Calculated properties

formula & symmetry & system & method & remark & result & experiment \\
\hline
Mg$_6$Ga$_3$Si$_2$Ge & #5 & -2.4% (001) biaxial strain & r2SCAN & without LO-TO splitting & highest phonon wavenumber at q = 0 (without LO–TO splitting) 366 cm⁻¹ & - \\
SrIr2Si2 & I4/mmm & - & OFR2 & - & electronic density of states near the Fermi level (within about 0.2 eV) 0.262 states/eV per atom & - \\
yttrium scandium indium nitride (YScInN$_3$) & #156 & -3% (0001) biaxial strain & DD-RSH-CAM & - & calculated band gap 2.0 eV & - \\
SnPtS2Se2 & P-3m1 & +1% biaxial strain in the (0001) plane & r2SCAN+D3(BJ) & - & a-axis length 3.723 angstrom; lattice parameter c 11.29 angstrom; density 6.566 g/cm^3; nearest-neighbor distance averaged over all atoms 2.550 angstrom; shortest Pt–neighbor distance in the first coordination shell 2.512 angstrom; first-shell Pt bond distance (max.) 2.512 angstrom & - \\
10H-SiC & #156 & - & HSE06 & - & calculated smallest valence-to-conduction band gap at the same k-point 4.123 eV & SiC (cubic, F-43m): smallest direct gap = 6.0 eV (300 K) \\
intermetallic Ti$_6$Zn$_2$AlIn$_3$ & #107 & - & r2SCAN & - & electronic density of states near the Fermi level (within about 0.4 eV) 0.834 states/eV per atom & - \\
lithium niobium oxide (LiNbO$_2$) & #160 & - & BLYP & - & ε$_∞$ (isotropic average) 8.507; mean long-wavelength refractive index 2.917 & - \\
Ba2SbCl & R-3m & - & WC & - & calculated band gap 0.7 eV & - \\